Computed values

Pt2Al3 in P-3m1, Co substituting for Al (6-fold site), 1 in 18 by PET-OMat-S (machine-learned potential) → substitution energy 2.20 eV
Hf5Zn2Al in Fmmm by DFT (LDA) → calculated band gap 0.00 eV
Sr2MgAu in P4/mmm, (110) surface, 13.4 Å film by DFT (LDA) → calculated band gap 0.00 eV
CaCo$_5$Zn$_7$ in C2, monoclinic, neutral zinc-on-cobalt antisite (ZnCo) (next to 4 Co and 6 Zn), supercell size: 26 atoms by HSEsol → density of states within about 0.4 eV of the Fermi level 0.251 states/eV per atom, spin polarisation near the Fermi level 9.26 %, net spin moment of the cell 14.2 μB, largest spin moment on one atom 2.091 μB